DFT results

Compound & Space group & System & Theory & Remark & Result \\
\hline
H-terminated Ge(110) (one H per surface Ge atom) & - & etch step (*Ge)(*GeH)2Ge(OCH3) + HCl(g) → (*Ge)(*GeH)GeCl(OCH3) + *GeH2 (HCl breaking the Ge-Ge chain bond), 1.36 nm² surface cell & RPBE//r2SCAN+rVV10 & not checked against measurements & reactant adsorption energy (negative if bound) 0.03 eV; energy of the product state with respect to the non-interacting reactants 1.31 eV \\
(100)-oriented Si$_{0.5}$Ge$_{0.5}$ with a bare surface (tilted dimers, p(2×2) superstructure) & - & O atom (bonded to 2 H, and to Si of the surface) of intact adsorbed H2O, surface coverage 0.82 nm⁻² & r2SCAN ΔSCF on r2SCAN+rVV10 geometries & one random arrangement of the alloy & BE(O 1s) relative to E$_{vac}$ of the surface prior to adsorption (single-line experimental calibration) 539.90 eV \\
α-cristobalite SiO2(101) with 4.9 single silanols per nm² & - & band of the O-H stretch of weakly hydrogen-bonded OH bonded to Si (the higher in wavenumber of 2 such; 3 modes per cell) at the reacting site before the step O-H* + Si(nPr)(OMe)3 → O-Si(nPr)(OMe)2* + MeOH, 1.6 nm² cell & GGA-PBEsol & such values missed their lab check in r2SCAN+rVV10 & intensity-weighted ⟨ν̃_harm⟩ 3588 1/cm \\
missing O atom near the interface of noncrystalline SiO$_{2}$ with the β-Ga$_{2}$O$_{3}$($\bar{2}$01) surface & - & 5.1 Å into the amorphous SiO2 from interface 1, total charge +1, reaction: Si-H-Si → Si-Si + H on a nearby anion & r2SCAN meta-GGA & one path at one site in one model; not checked against measurements & ΔE‡ (forward) 2.44 eV \\
cubic hafnium nitride & Fm$\bar{3}$m & vacancy-assisted Pd migration, replacing hafnium, with a hafnium-site vacancy as its partner & RPBE on r2SCAN geometries & not checked against measurements; activation energies built on it missed their lab check & migration barrier in all three dimensions 2.87 eV; energy of the highest solute–vacancy exchange transition state above the lowest-energy solute–vacancy pair 0.23 eV \\
reaction AlH3(N(CH3)3)* → AlH2(N(CH3)3)* + H* on Rh(111) precovered with 1.9 acac per nm² & - & 1.57 nm² cell, acac: acetylacetonate & rev-vdW-DF2 & this method missed its lab check on clean surfaces' barriers; it may split as it lands; the top lies below the separated reactants or products & activation energy from the adsorbed reactant -0.02 eV \\
gaseous Mo(C2H5)2Cl2 & - & - & r2SCAN-D4//ωB97X-D3(BJ) & the singlet is spin-contaminated, so the true gap may be twice this & singlet–triplet energy difference (singlet minus triplet) 45.8 kJ/mol \\
second transition state in the aqueous cleavage of the Si-Si bond of Si(OH)-Si at a corner of a ten-atom cage cut from silicon and capped with H, as on a (111) face (a cluster model of silicon) by OH⁻ with N(CH3)4⁺ & - & 3 further explicit waters, etchant at 1 mol/L, its parts already together, direct path with no adduct; at this point: H transfer & B3LYP-D4/C-PCM & - & Si–Si distance to the leaving group 4.142 angstrom; absolute value of the imaginary frequency 995 1/cm \\
amorphous In-Zn oxide (In:Zn = 1:1) & - & metal atom (of those within 4 Å) whose 1s level changes most at interstitial H (charge +1) & LAK ΔSCF on r2SCAN geometries & not checked against measurements; a learned potential made the glass; without the cell's charged background, about 0.2 eV higher per unit of positive charge; some sites aren't minima in HSE06; some sites include a lasting rearrangement of the glass & avg. ΔBE(Zn 2p) (14 Zn sites, vs. mean Zn BE of the defect-free film) 0.32 eV; Zn 2p XPS binding-energy shift from the element's average in the defect-free film (lowest of 14 sites occupied by Zn) -0.20 eV; E$_{b}$(Zn 2p, highest of 14 Zn sites) − E$_{b}$(Zn 2p, defect-free film mean) 0.86 eV \\
TiSi$_{2}$O$_{6}$ in non-crystalline form & - & one Ne atom, at one cell's bottleneck, in a ring of 2 Ti, 4 Si and 6 O atoms, centred 1.91 Å from the nearest atom of the undisturbed glass, closest contact Ne to O 2.45 Å, at the transition state & r2SCAN+rVV10 & a learned potential made the glass & atoms-in-molecules (AIM) charge on neon -0.03 e; maximum displacement d$_{max}$ of any glass atom 0.57 angstrom; strain energy of the glass network 0.21 eV \\
amorphous multicomponent oxide with In, Ga and Zn cations in a mole ratio of 2:1:2 & - & O atom (bonded to 1 In, 1 Ga and 2 Zn; 2.91 Å from the defect) at interstitial H (charge -1; as a hydroxyl; nearest metals Ga at 2.3 Å, Ga at 2.5 Å, Ga at 2.6 Å, Zn at 2.6 Å and In at 2.6 Å) & HSE06 on r2SCAN geometries & such values missed their lab check; a learned potential made the glass; metals trap two of the electrons, and in HSE06 such forms are almost never as stable as charge +1; includes a lasting rearrangement of the glass; the sign means little, as η is near 1 & ¹⁷O quadrupolar coupling constant C_Q 4.11 MHz \\
beta-Si$_{3}$N$_{4}$ (0001) (clean surface) & - & C atom (in C11H22HfN3; bonded to 2 C and Hf, and to Si of the surface) of reacted HfCp(NMe2)3 (split into C11H22HfN3 (on N and Si) and H (on N)), surface coverage 0.67 nm⁻² & HSE06 ΔSCF on r2SCAN+rVV10 geometries & not checked against measurements; the surface is metastable, as it has a lower form; other products may be lower & C 1s chemical shift ΔE$_{b}$ against C with H, 2 C and Hf neighbours in HfCp(NMe2)3 vapour -0.25 eV \\
elementary step SiH$_{2}$(CH$_{3}$)$_{2}$* + * → SiH(CH$_{3}$)$_{2}$* + H* on W(110) & - & - & r2SCAN+rVV10//rev-vdW-DF2 & not checked against measurements & ΔE$_{r}$ (each adsorbed species calculated separately) -0.28 eV \\
am-Ga$_{2}$O$_{3}$ & - & O atom (of a hydroxyl; neighbours Ga at 1.87 Å (which has 4 O), Ga at 1.98 Å (5 O); H at 0.983 Å; 0.98 Å from the defect) at interstitial H (charge +1; as a hydroxyl; nearest metals Ga at 2.4 Å, Ga at 2.5 Å, Ga at 2.8 Å, Ga at 3.0 Å and Ga at 3.1 Å) & r2SCAN meta-GGA & such values missed their lab check; a learned potential made the glass; includes a lasting rearrangement of the glass & ¹⁷O quadrupolar coupling constant C_Q 6.49 MHz; asymmetry parameter η of the electric field gradient tensor 0.75 \\
Mo((CH3)3CN)2(N(CH3)2)2 adsorbed on Mo(110) precovered with 24.0 B per nm² & - & 1.75 nm² cell & r2SCAN+rVV10//rev-vdW-DF2 & the same calculation in rev-vdW-DF2 missed its lab check on clean surfaces; the search may have missed a lower arrangement of the layer & change in adsorbate binding energy from the clean surface (positive = weakened, negative = strengthened) 0.90 eV \\
H interstitial in amorphous In-Ge-O (In:Ge = 5:1) & - & charge -1, H coordinated to Ge at 1.52 Å, nearest-neighbour O of H at 2.02 Å & r2SCAN meta-GGA & a learned potential made the glass; this method's wavenumbers just missed their lab check & maximum harmonic vibrational wavenumber of H 2137 1/cm; Bader net charge on hydrogen -0.34 e \\